Computed values

HISS run on triclinic Mg2PbGePAs3 [P1] finished: mean electron effective mass = 0.12 m_e
PBEsol run on Na3AuSe2 [R-3c] finished: mean electron effective mass = 0.34 m_e
r2SCAN run on LiTiPdAl [F-43m] finished: mean electron effective mass = 2.11 m_e
r2SCAN+rVV10 run on MgCdZnSe3 [P63mc] finished: mean electron effective mass = 0.14 m_e
PBEsol run on Na2AlGaS4 [I-4] finished: mean electron effective mass = 0.28 m_e
r2SCAN+D4 run on rhombohedral BaBi2O4 [R-3m] finished: mean electron effective mass = 1.97 m_e
LDA run on LaCdAsO [P4/nmm] finished: mean electron effective mass = 0.16 m_e
PBEsol run on rhombohedral TlSbF6 [R-3] finished: mean electron effective mass = 1.02 m_e
r2SCAN run on triclinic K6B2As3P [P1] (remark: doubtful) finished: mean electron effective mass = 0.68 m_e
OFR2 run on rhombohedral CdMn2ZrO6 [R3] finished: mean electron effective mass = 3.10 m_e
AK13 run on tetragonal RbKZnO2 [I4mm] finished: mean electron effective mass = 1.20 m_e
HSE06+D3(BJ) run on Zn3ScAlS6 [R3m] finished: mean electron effective mass = 0.68 m_e